Simulation summary

Within rev-vdW-DF2, H at a subsurface interstitial site of Cu(111) (H adlayer at 9.9 at./nm² (5 at./cell), most weakly held atom buried at its energetically preferred site 2.15–4.3 Å down, rest of the layer still on the surface) (remark: this method missed its lab check on pure metals) is found to have a relative energy vs. surface H of 0.61 eV. an interstitial H impurity in the subsurface of Ir(211) (stepped) (H adlayer at 9.6 at./nm² (7 at./cell), most weakly held atom buried at its energetically preferred site 2.15–4.3 Å down, rest of the layer still on the surface) was studied in RPBE on rescaled rev-vdW-DF2 geometries (remark: the same calculation in rev-vdW-DF2 missed its lab check on pure metals), where its relative energy vs. surface H equals 1.40 eV.